| formula | symmetry | system | theory | result |
|---|---|---|---|---|
| hexagonal ScTiIr | P-62m | (10-10) slab, 3.8 Å thick layer | DFT-PBEsol | WF 3.03 eV |
| A15 Mo3Al | - | substitutional palladium impurity at the aluminum site (Pd_Al), site fraction 1/8 | HISS | density of states within about 0.4 eV of the Fermi energy 0.334 states/eV per atom |
| Ga3SiCPN2 | Pm | - | GLLB-SC | calculated band gap 1.07 eV |
| monoclinic Ta2NbMo8 | C2/m | - | DFT-PBEsol | density of states within about 0.4 eV of the Fermi energy 0.528 states/eV per atom; isotropic shear modulus μ (Hill approximation) 111.2 GPa; VRH Young's modulus 291.8 GPa; Poisson's ratio (Hill) 0.312; polycrystalline longitudinal elastic wave velocity vl 5.915 km s⁻¹; shear sound speed (polycrystalline) 3.093 km s⁻¹ |